First-principles data

monoclinic Li3YI6 (C2, no. 5) by r2SCAN+rVV10 => magnetic moment per atom 0.0 μB per atom
SrIF (Pnma) by r2SCAN => magnetic moment per atom 0.0 μB per atom
NiBi6Cl (C2/m) by r2SCAN+rVV10 => magnetic moment per atom 0.0 μB per atom
cubic Rb2AgAsCl6 (Fm-3m, no. 225) by r2SCAN+rVV10 => magnetic moment per atom 0.0 μB per atom
CsNb3O8 (Cmcm) by r2SCAN+rVV10 => magnetic moment per atom 0.0 μB per atom
tetragonal RuAl2 (I4/mmm, no. 139) by r2SCAN+rVV10 => magnetic moment per atom 0.0 μB per atom
rhombohedral Hg2Sn3S8 (R-3m, no. 166) by r2SCAN+rVV10 => magnetic moment per atom 0.0 μB per atom
orthorhombic Ca3Cu2FeN4 (Pmmm, no. 47) by r2SCAN => magnetic moment per atom 0.0 μB per atom
rhombohedral Sc2TiB4H2 (R-3m, no. 166) by r2SCAN => magnetic moment per atom 0.0 μB per atom
BaIr2As2 (I4/mmm) by r2SCAN => magnetic moment per atom 0.0 μB per atom
TiRh (P4/mmm) by PBE => magnetic moment per atom 0.0 μB per atom
rhombohedral MoZn9 (R3m, no. 160) by r2SCAN (remark: the magnetic order is undecided) => magnetic moment per atom 0.0 μB per atom
rhombohedral Bi3Te4I (R3m, no. 160) by HSE06+D3 => magnetic moment per atom 0.0 μB per atom
Lu2ZrSb2 (Pnma) by r2SCAN+rVV10 => magnetic moment per atom 0.0 μB per atom
beta-ZrNI by r2SCAN+rVV10 => magnetic moment per atom 0.0 μB per atom
tetragonal Dy2MgSi2 (P4/mbm, no. 127) by r2SCAN (remark: 4f moments left out) => magnetic moment per atom 0.0 μB per atom